Calculated properties

Compound; System; Method; Remark; Result
fluorinated (-111) surface of monoclinic HfO2 with 18.3 F atoms per nm²; O atom (bonded to C and Si, and to Hf of the surface) of intact adsorbed SiMe3(OMe), surface concentration Γ = 0.76 nm⁻²; PBEsol ΔSCF on r2SCAN+rVV10 geometries; "its lab check passed, but had no case like this; the surface is metastable, as it has a lower form; a bond of the surface opens"; "O 1s core ionization energy (relative to the vacuum level of the surface with no adsorbate, calibrated using one experimental peak) 540.12 eV; O 1s core-level shift with respect to the substrate line 2.28 eV"
α-cristobalite SiO2(101) surface with 4.9 single silanol groups per nm²; "O atom (in C10H10O3Sc; bonded to C and O; accepting an H bond from O; one of 2 alike) of the adsorbed product of the step O-Sc(C5H5)2* + O3 → O-Sc(C5H5)(C5H5O3)* (earlier: ScCp3 binds at O-H and loses Cp as CpH), surface concentration Γ = 0.61 nm⁻²"; PBEsol ΔSCF on r2SCAN+rVV10 geometries; "its lab check passed, but had no case like this; the product may have lower forms; less sure, as electrons probably drifted into a level that the hole pulls down"; "O 1s core ionization energy (relative to the vacuum level of the surface with no adsorbate, calibrated using one experimental peak) 538.76 eV; O 1s core-level shift with respect to the substrate line 0.82 eV"
Al2O3 (amorphous, bare surface); "O atom (in C2H3O2; bonded to C; accepting an H bond from O) of reacted acetic acid (split into C2H3O2 (on Al) and H (on O)), surface concentration Γ = 0.90 nm⁻²"; r2SCAN ΔSCF on r2SCAN+rVV10 geometries; "one small patch, and a learned potential made the glass; other products may be lower"; "O 1s core ionization energy (relative to the vacuum level of the surface with no adsorbate, calibrated using one experimental peak) 537.59 eV; O 1s core-level shift with respect to the substrate line 0.72 eV; O 1s CLS in the initial-state approximation, relative to the substrate peak 0.13 eV; final-state term of ΔEB(O 1s) relative to the substrate peak 0.59 eV"